At the GGA-PBE level, PdPt$_{3}$GeSi$_{3}$ [No. 6] shows a mean interatomic distance between platinum and its 10 nearest neighbouring atoms of 2.708 angstrom and a mean interatomic distance between palladium and its 10 nearest neighbouring atoms of 2.726 angstrom.

At the GGA-PBEsol level, PdPt$_{3}$Ge$_{4}$ [No. 6] shows a mean interatomic distance between platinum and its 10 nearest neighbouring atoms of 2.733 angstrom and a mean interatomic distance between palladium and its 10 nearest neighbouring atoms of 2.730 angstrom.

At the GGA-PBEsol level, PdPt3Ge2Si2 [Pm] shows a mean interatomic distance between platinum and its 10 nearest neighbouring atoms of 2.695 angstrom and a mean interatomic distance between palladium and its 10 nearest neighbouring atoms of 2.705 angstrom.

At the GGA-PBE level, Pt4GeSi3 [Pm] shows a mean interatomic distance between platinum and its 10 nearest neighbouring atoms of 2.719 angstrom.

According to GGA-PBEsol, PdPtGeSi [No. 31] has a mean interatomic distance between platinum and its 10 nearest neighbouring atoms of 2.697 angstrom.

According to GGA-PBEsol, TiPt$_{3}$Si$_{3}$Ge [No. 6] has a mean interatomic distance between platinum and its 10 nearest neighbouring atoms of 2.697 angstrom.